Simulation summary

Formula & Symmetry & Case & Functional & Remark & Result \\
\hline
Ta & P4$_{2}$/mnm & vacancy-trapped boron, the lowest of the inequivalent Ta sites, equilibrium vacancy concentration, 1 bar each of B$_{2}$H$_{6}$ and H$_{2}$, compound formation suppressed & PBEsol on rescaled r2SCAN geometries & not checked against measurements & log10 of the equilibrium concentration of dissolved B in atoms per host atom at 100 °C -3.6 \\
Ta$_{4}$N$_{5}$ & I4/m & interstitial B, in equilibrium with B$_{2}$H$_{6}$ and H$_{2}$ at 1 bar each, compound phases excluded & RPBE on rescaled r2SCAN geometries & not checked against measurements & log10 of the equilibrium concentration of dissolved B in atoms per host atom at 100 °C -34.8; log10 of the equilibrium concentration of dissolved B in atoms per host atom at 400 °C -17.2; log10 of the equilibrium concentration of dissolved B in atoms per host atom at 800 °C -8.9 \\